[PBE0-D3(BJ)] gas-phase reaction Cd(NMe2)2 → Cd(NMe2) + NMe2: interatomic distance from cadmium to the nitrogen atom of the leaving ligand in the reactant = 1.996 Å, total Mayer-Wiberg bond order to the leaving ligand = 0.52, inverse compliance constant of the breaking bond = 247 N/m, Bader charge of the leaving ligand in the reactant = -0.49 e, De (frozen fragment geometries) = 222 kJ mol⁻¹
[PBE0-D3(BJ)] gas-phase reaction Cd(NEt2)2 → Cd(NEt2) + NEt2: interatomic distance from cadmium to the nitrogen atom of the leaving ligand in the reactant = 2.005 Å, total Mayer-Wiberg bond order to the leaving ligand = 0.52, inverse compliance constant of the breaking bond = 245 N/m, Bader charge of the leaving ligand in the reactant = -0.50 e, De (frozen fragment geometries) = 239 kJ mol⁻¹